DFT results

Compound & Case & Method & Remark & Result \\
\hline
a-InGaZnO4 cooled at a rate of 3 × 10¹² K/s & O atom (bonded to 1 In, 2 Ga and 1 Zn; 2.96 Å from the defect) at interstitial H (charge +1; as a hydroxyl; nearest metals In at 2.6 Å, In at 2.6 Å, In at 2.6 Å, Zn at 2.7 Å and Zn at 3.0 Å) & DFT-r2SCAN & not checked against measurements; a learned potential made the glass; without the cell's charged background, about 0.2 eV higher per unit of positive charge; with the core hole its sign may differ & initial-state O 1s core-level shift (CLS) from the mean O binding energy in the defect-free film -0.13 eV; change in the atom's initial-state O 1s binding energy on introducing the defect 0.04 eV \\
amorphous 2:3:1 indium-gallium-zinc oxide & O atom (bonded to 1 In and 2 Ga; 2.36 Å from the defect) at an O vacancy with one H 2.6 Å away (charge -1; as H on metal; the missing O was bonded to 3 In; the metals nearest to the vacant site are In at 1.5 Å, In at 2.0 Å, In at 2.3 Å, Ga at 3.1 Å and Zn at 3.2 Å) & DFT-r2SCAN & not checked against measurements; a learned potential made the glass; metals trap two of the electrons, and in HSE06 such forms are almost never as stable as charge +1; without the cell's charged background, about 0.2 eV higher per unit of positive charge; with the core hole its sign may differ & initial-state O 1s core-level shift (CLS) from the mean O binding energy in the defect-free film -0.48 eV; change in the atom's initial-state O 1s binding energy on introducing the defect -0.04 eV \\
amorphous In-Zn oxide (In:Zn = 1:5) & O atom (bonded to 4 Zn; 3.15 Å from the defect) at an O vacancy (charge +2; the missing O was bonded to 4 Zn; nearest metals Zn at 2.1 Å, Zn at 2.4 Å, Zn at 2.5 Å, Zn at 3.1 Å and Zn at 3.2 Å) & DFT-r2SCAN & not checked against measurements; a learned potential made the glass; includes a lasting rearrangement of the glass; without the cell's charged background, about 0.2 eV higher per unit of positive charge; with the core hole its sign may differ & initial-state O 1s core-level shift (CLS) from the mean O binding energy in the defect-free film -0.20 eV; change in the atom's initial-state O 1s binding energy on introducing the defect -0.15 eV \\
amorphous 5:1:3 indium-gallium-zinc oxide & O atom (bonded to 3 In and 1 Zn; 2.56 Å from the defect) at an O vacancy with one H 2.5 Å away (charge -1; as H on metal; the missing O was bonded to 2 In, 1 Ga and 1 Zn; the metals nearest to the vacant site are In at 1.8 Å, In at 1.9 Å, In at 2.7 Å, In at 3.3 Å and Ga at 3.6 Å) & DFT-r2SCAN & not checked against measurements; a learned potential made the glass; it may ionize in a larger cell; metals trap two of the electrons, and in HSE06 such forms are almost never as stable as charge +1; without the cell's charged background, about 0.2 eV higher per unit of positive charge; with the core hole its sign may differ & initial-state O 1s core-level shift (CLS) from the mean O binding energy in the defect-free film 0.00 eV; change in the atom's initial-state O 1s binding energy on introducing the defect -0.08 eV \\
amorphous 5:1:6 indium-gallium-zinc oxide & O atom (bonded to 3 In and 1 Zn; 2.62 Å from the defect) at interstitial H (charge +1; as a hydroxyl; nearest metals Zn at 2.4 Å, Zn at 2.4 Å, In at 2.6 Å, Ga at 2.7 Å and In at 2.9 Å) & DFT-r2SCAN & not checked against measurements; a learned potential made the glass; without the cell's charged background, about 0.2 eV higher per unit of positive charge; with the core hole its sign may differ & initial-state O 1s core-level shift (CLS) from the mean O binding energy in the defect-free film 0.19 eV; change in the atom's initial-state O 1s binding energy on introducing the defect 0.00 eV \\
a-InGaO (In:Ga = 1:2) & O atom (bonded to 1 In and 2 Ga; 3.85 Å from the defect) at interstitial H (charge -1; as a hydroxyl; nearest metals Ga at 2.4 Å, In at 2.6 Å, Ga at 2.7 Å, Ga at 2.8 Å and Ga at 3.1 Å) & DFT-r2SCAN & not checked against measurements; a learned potential made the glass; metals trap two of the electrons, and in HSE06 such forms are almost never as stable as charge +1; includes a lasting rearrangement of the glass; without the cell's charged background, about 0.2 eV higher per unit of positive charge; with the core hole its sign may differ & initial-state O 1s core-level shift (CLS) from the mean O binding energy in the defect-free film 0.04 eV; change in the atom's initial-state O 1s binding energy on introducing the defect 0.36 eV \\
a-GaZnO (Ga:Zn = 1:1) & O atom (bonded to 1 Ga and 3 Zn; 3.15 Å from the defect) at an O vacancy with one H 2.8 Å away (charge -1; as H on metal; the missing O was bonded to 2 Ga and 1 Zn; the metals nearest to the vacant site are Ga at 1.5 Å, Zn at 1.9 Å, Ga at 2.1 Å, Zn at 3.3 Å and Ga at 3.4 Å) & DFT-r2SCAN & not checked against measurements; a learned potential made the glass; metals trap two of the electrons; without the cell's charged background, about 0.2 eV higher per unit of positive charge; with the core hole its sign may differ & initial-state O 1s core-level shift (CLS) from the mean O binding energy in the defect-free film -0.14 eV; change in the atom's initial-state O 1s binding energy on introducing the defect -0.20 eV \\
a-GaZnO (Ga:Zn = 1:5) & O atom (bonded to 4 Zn; 2.70 Å from the defect) at interstitial H (charge -1; as H on metal; nearest metals Zn at 1.8 Å, Zn at 1.8 Å, Zn at 2.6 Å, Zn at 2.8 Å and Zn at 2.8 Å) & DFT-r2SCAN & not checked against measurements; a learned potential made the glass; usually not the lowest form at this charge; without the cell's charged background, about 0.2 eV higher per unit of positive charge; with the core hole its sign may differ & initial-state O 1s core-level shift (CLS) from the mean O binding energy in the defect-free film -0.32 eV; change in the atom's initial-state O 1s binding energy on introducing the defect -0.16 eV \\
amorphous 3:1:2 indium-gallium-zinc oxide & O atom (bonded to 1 Ga and 3 Zn; 3.26 Å from the defect) at an O vacancy holding two H (charge 0; as two H on metals; the missing O was bonded to 2 In, 1 Ga and 1 Zn; nearest metals In at 2.0 Å, In at 2.2 Å, Ga at 2.3 Å, Zn at 2.8 Å and Ga at 3.3 Å) & DFT-r2SCAN & not checked against measurements; a learned potential made the glass; includes a lasting rearrangement of the glass; with the core hole its sign may differ & initial-state O 1s core-level shift (CLS) from the mean O binding energy in the defect-free film 0.56 eV; change in the atom's initial-state O 1s binding energy on introducing the defect -0.05 eV \\
amorphous In-Ga oxide (In:Ga = 1:1) & O atom (bonded to 3 In and 1 Ga; 3.77 Å from the defect) at interstitial H (charge -1; as H on metal; nearest metals Ga at 1.7 Å, In at 1.9 Å, Ga at 2.9 Å, Ga at 3.0 Å and In at 3.5 Å) & DFT-r2SCAN & not checked against measurements; a learned potential made the glass; usually not the lowest form at this charge; without the cell's charged background, about 0.2 eV higher per unit of positive charge; with the core hole its sign may differ & initial-state O 1s core-level shift (CLS) from the mean O binding energy in the defect-free film 0.35 eV; change in the atom's initial-state O 1s binding energy on introducing the defect -0.17 eV \\
amorphous 1:4:1 indium-gallium-zinc oxide & O atom (bonded to 3 Ga; to 3 Ga and 1 Zn without the defect; 2.11 Å from the defect) at interstitial H (charge -1; as a hydroxyl; nearest metals Zn at 2.3 Å, Ga at 2.3 Å, In at 2.5 Å, Ga at 2.8 Å and Ga at 3.0 Å) & DFT-r2SCAN & not checked against measurements; a learned potential made the glass; metals trap two of the electrons, and in HSE06 such forms are almost never as stable as charge +1; without the cell's charged background, about 0.2 eV higher per unit of positive charge; with the core hole its sign may differ & initial-state O 1s core-level shift (CLS) from the mean O binding energy in the defect-free film -0.65 eV; change in the atom's initial-state O 1s binding energy on introducing the defect -0.52 eV \\
a-InGaO (In:Ga = 1:5) & O atom (bonded to 3 Ga; 1.59 Å from the defect) at interstitial H (charge +1; as a hydroxyl; nearest metals Ga at 2.3 Å, Ga at 2.5 Å, Ga at 2.6 Å, Ga at 3.0 Å and Ga at 3.2 Å) & DFT-r2SCAN & not checked against measurements; a learned potential made the glass; without the cell's charged background, about 0.2 eV higher per unit of positive charge; with the core hole its sign may differ & initial-state O 1s core-level shift (CLS) from the mean O binding energy in the defect-free film -0.15 eV; change in the atom's initial-state O 1s binding energy on introducing the defect 0.51 eV \\
a-InGaO (In:Ga = 3:1) & O atom (bonded to 4 In; 3.88 Å from the defect) at interstitial H (charge -1; as a hydroxyl; nearest metals In at 2.4 Å, Ga at 2.6 Å, In at 2.6 Å, In at 2.7 Å and In at 2.8 Å) & DFT-r2SCAN & not checked against measurements; a learned potential made the glass; it may ionize in a larger cell; metals trap two of the electrons, and in HSE06 such forms are almost never as stable as charge +1; without the cell's charged background, about 0.2 eV higher per unit of positive charge; with the core hole its sign may differ & initial-state O 1s core-level shift (CLS) from the mean O binding energy in the defect-free film -0.19 eV; change in the atom's initial-state O 1s binding energy on introducing the defect 0.04 eV \\
amorphous 4:2:3 indium-gallium-zinc oxide & interstitial H (charge -1) & DFT-r2SCAN & not checked against measurements; a learned potential made the glass; without the cell's charged background, about 0.2 eV higher per unit of positive charge; with the core hole its sign may differ; some sites include a lasting rearrangement of the glass; most sites probably have a lower form & initial-state O 1s BE shift (avg. over O within 4 Å of the defect vs. same atoms without it, avg. of 24 sites) -0.13 eV; initial-state O 1s binding energy shift (averaged over O atoms within 4 Å of the defect, relative to the same atoms in the defect-free structure, minimum of 24 sites) -0.26 eV; initial-state O 1s binding energy shift (averaged over O atoms within 4 Å of the defect, relative to the same atoms in the defect-free structure, maximum of 24 sites) 0.07 eV \\
a-GaZnO (Ga:Zn = 1:2) & O atom (bonded to 1 Ga and 3 Zn; 3.58 Å from the defect) at an O vacancy (charge +2; the missing O was bonded to 4 Zn; nearest metals Zn at 2.2 Å, Zn at 2.6 Å, Zn at 2.8 Å, Ga at 3.1 Å and Zn at 3.3 Å) & DFT-r2SCAN & not checked against measurements; a learned potential made the glass; includes a lasting rearrangement of the glass; without the cell's charged background, about 0.2 eV higher per unit of positive charge; with the core hole its sign may differ & initial-state O 1s core-level shift (CLS) from the mean O binding energy in the defect-free film 0.69 eV; change in the atom's initial-state O 1s binding energy on introducing the defect 0.01 eV \\
amorphous form of Ga2O3 & O atom (bonded to 3 Ga; 2.44 Å from the defect) at interstitial H (charge -1; as a hydroxyl; nearest metals Ga at 2.4 Å, Ga at 2.5 Å, Ga at 2.6 Å, Ga at 2.6 Å and Ga at 2.9 Å) & DFT-r2SCAN & not checked against measurements; a learned potential made the glass; metals trap two of the electrons; includes a lasting rearrangement of the glass; without the cell's charged background, about 0.2 eV higher per unit of positive charge; with the core hole its sign may differ & initial-state O 1s core-level shift (CLS) from the mean O binding energy in the defect-free film -0.04 eV; change in the atom's initial-state O 1s binding energy on introducing the defect -0.54 eV \\
amorphous 2:1:2 indium-gallium-zinc oxide & O atom (bonded to 2 In, 1 Ga and 1 Zn; to 2 In and 1 Ga without the defect; 2.00 Å from the defect) at an O vacancy (charge +2; the missing O was bonded to 2 In, 1 Ga and 1 Zn; nearest metals Ga at 1.6 Å, Zn at 2.1 Å, In at 2.6 Å, In at 2.8 Å and Zn at 3.4 Å) & DFT-r2SCAN & not checked against measurements; a learned potential made the glass; without the cell's charged background, about 0.2 eV higher per unit of positive charge; with the core hole its sign may differ & initial-state O 1s core-level shift (CLS) from the mean O binding energy in the defect-free film 0.50 eV; change in the atom's initial-state O 1s binding energy on introducing the defect 0.49 eV \\
amorphous Ga-Zn oxide (Ga:Zn = 2:1) & O atom (bonded to 1 Ga and 3 Zn; to 2 Ga and 3 Zn without the defect; 2.33 Å from the defect) at an O vacancy holding one H (charge +1; as H on metal; the missing O was bonded to 2 Ga and 2 Zn; nearest metals Zn at 1.9 Å, Ga at 1.9 Å, Zn at 2.4 Å, Ga at 2.4 Å and Zn at 3.4 Å) & DFT-r2SCAN & not checked against measurements; a learned potential made the glass; without the cell's charged background, about 0.2 eV higher per unit of positive charge; with the core hole its sign may differ & initial-state O 1s core-level shift (CLS) from the mean O binding energy in the defect-free film 0.56 eV; change in the atom's initial-state O 1s binding energy on introducing the defect 0.40 eV \\
amorphous 3:2:1 indium-gallium-zinc oxide & O atom (bonded to 1 In and 2 Ga; to 2 In and 2 Ga without the defect; 2.50 Å from the defect) at interstitial H (charge -1; as a hydroxyl; nearest metals In at 2.6 Å, Ga at 2.6 Å, In at 2.6 Å, In at 2.6 Å and Ga at 2.9 Å) & DFT-r2SCAN & not checked against measurements; a learned potential made the glass; it may ionize in a larger cell; metals trap two of the electrons, and in HSE06 such forms are almost never as stable as charge +1; without the cell's charged background, about 0.2 eV higher per unit of positive charge; with the core hole its sign may differ & initial-state O 1s core-level shift (CLS) from the mean O binding energy in the defect-free film 0.69 eV; change in the atom's initial-state O 1s binding energy on introducing the defect -0.67 eV \\
amorphous 2:1:3 indium-gallium-zinc oxide & O atom (bonded to 1 Ga and 2 Zn; 2.90 Å from the defect) at interstitial H (charge -1; as a hydroxyl; nearest metals Ga at 2.3 Å, Zn at 2.6 Å, Ga at 2.6 Å, In at 2.8 Å and In at 2.8 Å) & DFT-r2SCAN & not checked against measurements; a learned potential made the glass; metals trap two of the electrons, and in HSE06 such forms are almost never as stable as charge +1; includes a lasting rearrangement of the glass; without the cell's charged background, about 0.2 eV higher per unit of positive charge; with the core hole its sign may differ & initial-state O 1s core-level shift (CLS) from the mean O binding energy in the defect-free film 0.13 eV; change in the atom's initial-state O 1s binding energy on introducing the defect 0.07 eV \\
a-InZnO (In:Zn = 2:1) & O atom (bonded to 3 In and 1 Zn; 2.71 Å from the defect) at an O vacancy (charge +2; the missing O was bonded to 2 In and 2 Zn; nearest metals Zn at 2.1 Å, In at 2.4 Å, Zn at 2.5 Å, In at 2.7 Å and In at 3.2 Å) & DFT-r2SCAN & not checked against measurements; a learned potential made the glass; without the cell's charged background, about 0.2 eV higher per unit of positive charge; with the core hole its sign may differ & initial-state O 1s core-level shift (CLS) from the mean O binding energy in the defect-free film 0.60 eV; change in the atom's initial-state O 1s binding energy on introducing the defect 0.62 eV \\
amorphous 1:1:2 indium-gallium-zinc oxide & O atom (bonded to 1 In and 3 Zn; 3.29 Å from the defect) at an O vacancy holding one H (charge +1; as H on metal; the missing O was bonded to 2 In and 2 Zn; nearest metals Zn at 1.7 Å, In at 2.2 Å, In at 2.5 Å, Zn at 2.7 Å and Ga at 3.2 Å) & DFT-r2SCAN & not checked against measurements; a learned potential made the glass; without the cell's charged background, about 0.2 eV higher per unit of positive charge; with the core hole its sign may differ & initial-state O 1s core-level shift (CLS) from the mean O binding energy in the defect-free film 0.05 eV; change in the atom's initial-state O 1s binding energy on introducing the defect -0.11 eV \\
amorphous 1:2:1 indium-gallium-zinc oxide & O atom (bonded to 3 Ga; 2.36 Å from the defect) at an O vacancy with two H 2.2 and 4.7 Å away (charge +2; as one H on metal and a hydroxyl; the missing O was bonded to 2 In, 1 Ga and 1 Zn; the metals nearest to the vacant site are Zn at 2.0 Å, Ga at 2.1 Å, In at 2.5 Å, In at 2.9 Å and Ga at 3.2 Å) & DFT-r2SCAN & not checked against measurements; a learned potential made the glass; without the cell's charged background, about 0.2 eV higher per unit of positive charge; with the core hole its sign may differ & initial-state O 1s core-level shift (CLS) from the mean O binding energy in the defect-free film 0.77 eV; change in the atom's initial-state O 1s binding energy on introducing the defect 0.10 eV \\
a-InZnO (In:Zn = 1:1) & O atom (bonded to 3 In; 3.22 Å from the defect) at an O vacancy holding one H (charge +1; as H on metal; the missing O was bonded to 3 In and 1 Zn; nearest metals Zn at 1.8 Å, In at 2.2 Å, In at 2.3 Å, In at 2.8 Å and In at 2.9 Å) & DFT-r2SCAN & not checked against measurements; a learned potential made the glass; without the cell's charged background, about 0.2 eV higher per unit of positive charge; with the core hole its sign may differ & initial-state O 1s core-level shift (CLS) from the mean O binding energy in the defect-free film -0.17 eV; change in the atom's initial-state O 1s binding energy on introducing the defect 0.07 eV \\